Calculated properties

In2SSe (P-1, no. 2) by DFT-LDA (remark: doubtful: it includes the strain energy of another functional's geometry) => energy relative to the P21/m order -0.830 meV/atom
Hf2Se3Te (Pm, no. 6) by PBE+D3(BJ) => energy relative to the P21/m order 1.475 meV/atom
S3SeSn2 (P2/m, no. 10) by r²SCAN+rVV10 (remark: doubtful: it includes the strain energy of another functional's geometry) => energy relative to the P21/m order 1.088 meV/atom
HfSi4Ti3 (Pmc21, no. 26) by DFT-LDA (remark: doubtful: it includes the strain energy of another functional's geometry) => energy relative to the P21/m order 3.516 meV/atom